Task: estimate the r2SCAN result for Y3RhAlIn2Ge2 [Ama2].
Answer: mean distance from In to its 6 nearest neighbours 2.858 Å

Task: estimate the r²SCAN+D3(BJ) result for In3SbTe6 [Pm].
Answer: mean distance from In to its 6 nearest neighbours 3.024 Å and mean distance from Sb to its 6 nearest neighbours 3.063 Å